Relaxed structures from a DFT study of these cases:
- solid Sc(C13H28N3)3 (C13H28N3 has SMILES CC(C)N=C([N-]C(C)C)N(C(C)C)C(C)C); molecular crystal, hypothetical packing copied from the Ce analogue
- gaseous Sc(C13H28N3)3 (C13H28N3 has SMILES CC(C)N=C([N-]C(C)C)N(C(C)C)C(C)C); hypothetical packing copied from the Ce analogue

They can include metastable forms, forms that only their symmetry keeps from distorting, and reference structures, such as a clean host or a free molecule. Many lattices were held, and may come from another functional.

The crystal (Sc(C13H28N3)3), relaxed in rev-vdW-DF2 with the lattice free:
{"group": "P2_1/c", "cell": {"a": 12.947, "b": 19.73, "c": 18.324, "beta": 108.96}, "sites": [["C", "4e", 0.0188, 0.7336, 0.0686], ["C", "4e", 0.0219, 0.2124, 0.5162], ["C", "4e", 0.0326, 0.0143, 0.829], ["C", "4e", 0.0518, 0.0445, 0.6092], ["C", "4e", 0.0557, 0.1308, 0.0567], ["C", "4e", 0.0723, 0.7151, 0.9498], ["C", "4e", 0.113, 0.1962, 0.7683], ["C", "4e", 0.1265, 0.635, 0.2942], ["C", "4e", 0.1359, 0.5072, 0.1551], ["C", "4e", 0.1388, 0.1807, 0.0436], ["C", "4e", 0.1566, 0.0104, 0.8708], ["C", "4e", 0.1606, 0.6639, 0.7256], ["C", "4e", 0.1607, 0.5581, 0.1], ["C", "4e", 0.1699, 0.246, 0.7297], ["C", "4e", 0.1814, 0.5237, 0.4498], ["C", "4e", 0.2051, 0.2079, 0.6132], ["C", "4e", 0.2074, 0.0958, 0.4648], ["C", "4e", 0.2293, 0.5909, 0.3098], ["C", "4e", 0.2407, 0.6048, 0.735], ["C", "4e", 0.2415, 0.2054, 0.2904], ["C", "4e", 0.2494, 0.5673, 0.8892], ["C", "4e", 0.2544, 0.1564, 0.0865], ["C", "4e", 0.2573, 0.1612, 0.5065], ["C", "4e", 0.2583, 0.5887, 0.6584], ["C", "4e", 0.2595, 0.0285, 0.7803], ["C", "4e", 0.3243, 0.6219, 0.3753], ["C", "4e", 0.3387, 0.6823, 0.9129], ["C", "4e", 0.3413, 0.6112, 0.8792], ["C", "4e", 0.3737, 0.17, 0.504], ["C", "4e", 0.3891, 0.1429, 0.9366], ["C", "4e", 0.3921, 0.0749, 0.8971], ["C", "4e", 0.4201, 0.7483, 0.1559], ["C", "4e", 0.4347, 0.7271, 0.738], ["C", "4e", 0.4463, 0.5281, 0.083], ["C", "4e", 0.4479, 0.612, 0.789], ["C", "4e", 0.4848, 0.0038, 0.3366], ["C", "4e", 0.4898, 0.5544, 0.5918], ["C", "4e", 0.4903, 0.0558, 0.2759], ["C", "4e", 0.4947, 0.2228, 0.2032], ["H", "4e", 0.0053, 0.0363, 0.1823], ["H", "4e", 0.0069, 0.5424, 0.6352], ["H", "4e", 0.0152, 0.0411, 0.7736], ["H", "4e", 0.023, 0.5195, 0.928], ["H", "4e", 0.0288, 0.6445, 0.4767], ["H", "4e", 0.0291, 0.0797, 0.6481], ["H", "4e", 0.0436, 0.7008, 0.8884], ["H", "4e", 0.0448, 0.2287, 0.4039], ["H", "4e", 0.0469, 0.1589, 0.5181], ["H", "4e", 0.0487, 0.7138, 0.5758], ["H", "4e", 0.0574, 0.6159, 0.2458], ["H", "4e", 0.0581, 0.1621, 0.7255], ["H", "4e", 0.0628, 0.1293, 0.1183], ["H", "4e", 0.064, 0.2237, 0.798], ["H", "4e", 0.0707, 0.0793, 0.039], ["H", "4e", 0.0814, 0.6507, 0.6828], ["H", "4e", 0.0858, 0.5853, 0.0668], ["H", "4e", 0.0875, 0.0745, 0.5727], ["H", "4e", 0.0879, 0.701, 0.1004], ["H", "4e", 0.0987, 0.5347, 0.1927], ["H", "4e", 0.0998, 0.6392, 0.3452], ["H", "4e", 0.1063, 0.2241, 0.1866], ["H", "4e", 0.1087, 0.7339, 0.4547], ["H", "4e", 0.1213, 0.0897, 0.4611], ["H", "4e", 0.1295, 0.1793, 0.981], ["H", "4e", 0.1358, 0.0024, 0.9828], ["H", "4e", 0.1375, 0.6795, 0.9809], ["H", "4e", 0.1452, 0.6867, 0.2795], ["H", "4e", 0.1456, 0.6757, 0.7799], ["H", "4e", 0.1558, 0.5771, 0.4449], ["H", "4e", 0.1678, 0.5885, 0.8596], ["H", "4e", 0.1741, 0.1647, 0.8105], ["H", "4e", 0.1789, 0.5759, 0.6153], ["H", "4e", 0.1852, 0.0634, 0.8815], ["H", "4e", 0.1912, 0.7101, 0.7058], ["H", "4e", 0.1916, 0.5315, 0.0585], ["H", "4e", 0.1919, 0.179, 0.3204], ["H", "4e", 0.2004, 0.5594, 0.7492], ["H", "4e", 0.2078, 0.2048, 0.476], ["H", "4e", 0.2112, 0.0951, 0.4055], ["H", "4e", 0.2225, 0.5956, 0.1311], ["H", "4e", 0.2517, 0.5151, 0.8685], ["H", "4e", 0.2534, 0.0518, 0.4959], ["H", "4e", 0.2539, 0.5931, 0.2575], ["H", "4e", 0.2588, 0.5647, 0.951], ["H", "4e", 0.2604, 0.7081, 0.885], ["H", "4e", 0.2666, 0.106, 0.0647], ["H", "4e", 0.2685, 0.152, 0.1489], ["H", "4e", 0.2688, 0.5214, 0.4837], ["H", "4e", 0.2807, 0.1669, 0.2647], ["H", "4e", 0.2928, 0.6319, 0.6363], ["H", "4e", 0.305, 0.158, 0.9311], ["H", "4e", 0.3056, 0.6256, 0.4297], ["H", "4e", 0.3062, 0.2339, 0.3337], ["H", "4e", 0.3131, 0.5449, 0.6637], ["H", "4e", 0.3161, 0.1909, 0.0779], ["H", "4e", 0.3415, 0.6735, 0.3594], ["H", "4e", 0.3506, 0.6789, 0.9753], ["H", "4e", 0.3537, 0.7246, 0.7458], ["H", "4e", 0.3571, 0.0357, 0.9252], ["H", "4e", 0.3612, 0.5353, 0.0812], ["H", "4e", 0.3725, 0.7158, 0.6117], ["H", "4e", 0.3763, 0.1653, 0.4447], ["H", "4e", 0.3777, 0.6989, 0.1453], ["H", "4e", 0.3984, 0.0006, 0.3344], ["H", "4e", 0.3989, 0.5913, 0.3859], ["H", "4e", 0.4044, 0.714, 0.9057], ["H", "4e", 0.4068, 0.22, 0.5265], ["H", "4e", 0.4131, 0.2203, 0.2094], ["H", "4e", 0.419, 0.5876, 0.9137], ["H", "4e", 0.4249, 0.1829, 0.9103], ["H", "4e", 0.4256, 0.5589, 0.2261], ["H", "4e", 0.4267, 0.1308, 0.5402], ["H", "4e", 0.4358, 0.0416, 0.218], ["H", "4e", 0.4367, 0.1403, 0.9985], ["H", "4e", 0.4418, 0.5526, 0.5299], ["H", "4e", 0.4468, 0.0089, 0.5382], ["H", "4e", 0.4525, 0.5913, 0.6207], ["H", "4e", 0.4657, 0.1063, 0.2901], ["H", "4e", 0.4695, 0.6716, 0.2891], ["H", "4e", 0.477, 0.577, 0.0691], ["H", "4e", 0.4847, 0.2397, 0.144], ["H", "4e", 0.4865, 0.504, 0.617], ["H", "4e", 0.4997, 0.2415, 0.3521], ["N", "4e", 0.1201, 0.2492, 0.5639], ["N", "4e", 0.2156, 0.5178, 0.3213], ["N", "4e", 0.2343, 0.2097, 0.6903], ["N", "4e", 0.2347, 0.0271, 0.7031], ["N", "4e", 0.2589, 0.1609, 0.5865], ["N", "4e", 0.329, 0.0782, 0.815], ["N", "4e", 0.3437, 0.614, 0.7989], ["N", "4e", 0.4792, 0.0625, 0.6806], ["N", "4e", 0.4854, 0.6601, 0.7523], ["Sc", "4e", 0.3427, 0.1162, 0.7036]]}

A free molecule (39 C, 84 H, 9 N and 1 Sc atoms), relaxed in rev-vdW-DF2:
133
pbc="F F F"
H -2.851 -3.416 -0.554
H -3.662 -4.381 -1.815
H -2.86 -2.852 -2.242
H -1.486 -4.152 -4.03
H -2.36 -5.627 -3.541
H -0.583 -5.608 -3.543
H 1.476 -5.054 -3.29
H 2.872 -4.873 -2.197
H 2.004 -3.432 -2.783
H 0.139 -6.062 0.136
H 1.757 -6.402 -0.517
H 0.332 -6.619 -1.55
H 2.955 4.547 -2.76
H 3.689 3.845 -4.221
H 4.681 4.105 -2.776
H 5.338 1.554 -2.953
H 4.268 1.391 -4.365
H 4.031 0.338 -2.946
H 3.923 4.909 -0.622
H 4.171 4.514 1.096
H 2.56 4.308 0.361
H 5.783 1.559 -0.619
H 6.048 2.943 0.468
H 5.844 3.217 -1.271
H -1.614 3.725 2.06
H -3.054 4.752 2.283
H -3.023 3.534 0.989
H -5.228 2.539 1.943
H -5.191 3.823 3.18
H -5.317 2.121 3.672
H -5.058 -0.007 3.8
H -4.083 -1.364 4.422
H -4.066 -0.977 2.682
H -2.072 1.643 5.522
H -2.926 0.178 6.056
H -3.857 1.582 5.502
H 0.924 0.281 -3.265
H 0.959 -0.755 -4.729
H 1.773 -1.282 -3.23
H -2.557 -1.243 -3.54
H -1.523 -0.793 -4.921
H -1.67 0.299 -3.519
H 1.799 -3.588 1.683
H 0.763 -4.097 3.042
H 1.118 -2.369 2.788
H -1.408 -1.835 2.715
H -1.679 -3.565 3.088
H -2.475 -2.813 1.677
H 0.121 3.975 0.284
H -1.339 3.212 -0.389
H -0.783 4.794 -1.023
H 0.222 2.448 -3.774
H -0.602 3.983 -3.386
H -1.312 2.432 -2.87
H 3.779 0.459 2.144
H 4.732 -0.988 1.718
H 3.004 -1.144 2.123
H 2.481 -2.283 -0.146
H 4.256 -2.266 -0.391
H 3.168 -1.584 -1.633
H 1.687 2.793 3.737
H 0.681 3.249 2.333
H 1.892 1.954 2.165
H 0.042 -0.517 4.4
H 1.218 0.679 5.008
H 1.567 -0.24 3.522
H -4.893 -0.769 -0.705
H -3.164 -0.986 -1.121
H -3.736 -1.358 0.522
H -3.618 2.755 -0.858
H -4.874 1.623 -1.424
H -3.185 1.427 -1.961
H -1.574 -5.438 -1.241
H 1.466 -4.003 -0.407
H 2.334 2.15 -3.116
H 3.756 2.156 0.72
H -3.022 3.078 4.011
H -1.996 -0.228 3.857
H -0.37 -2.489 -3.476
H -0.541 -4.156 0.917
H 1.311 3.653 -1.836
H 4.173 0.247 -0.353
H -0.654 1.854 3.871
H -4.21 1.046 0.916
N -0.311 -3.793 -1.441
N 3.12 2.203 -1.226
N -2.763 1.386 2.822
N -0.521 -1.376 -1.707
N -0.164 -2.169 0.364
N 0.743 1.741 -1.174
N 2.105 0.366 -0.015
N -0.529 0.808 2.059
N -2.159 0.874 0.514
C -2.792 -3.742 -1.603
C -1.475 -5.003 -3.332
C 1.877 -4.47 -2.448
C 0.769 -5.984 -0.763
C 3.681 3.805 -3.12
C 4.302 1.357 -3.264
C 3.641 4.21 0.178
C 5.5 2.604 -0.425
C -2.713 3.739 2.022
C -4.853 2.801 2.944
C -4.1 -0.54 3.69
C -2.94 0.998 5.321
C 0.891 -0.757 -3.628
C -1.611 -0.758 -3.823
C 0.91 -3.32 2.275
C -1.55 -2.833 2.273
C -0.454 3.813 -0.641
C -0.364 2.976 -3.006
C 3.746 -0.507 1.617
C 3.322 -1.701 -0.55
C 1.157 2.403 2.852
C 0.769 0.253 4.096
C -3.861 -0.673 -0.33
C -3.822 1.703 -1.105
C -1.514 -4.527 -1.871
C 0.95 -4.533 -1.222
C 3.317 2.383 -2.675
C 3.995 2.753 -0.175
C -3.319 2.739 2.998
C -2.901 0.397 3.913
C -0.405 -1.431 -3.161
C -0.34 -3.181 1.4
C 0.389 3.068 -1.676
C 3.377 -0.336 0.141
C 0.113 1.35 3.251
C -3.548 0.768 0.077
C -0.354 -2.46 -0.938
C 2.001 1.446 -0.81
C -1.829 1.051 1.799
Sc -0.102 0.04 0.017
